DFT results

| Formula | Space group | Functional | Remark | BaPtAl6–SrPtAl6 mixing energy (P4/mmm endmembers as reference) [meV/atom] |
|---|---|---|---|---|
| ordered Ba0.5Sr0.5PtAl6 | I4/mmm, No. 139 | OFR2 | doubtful: it includes the strain energy of another functional's geometry | 0.722 |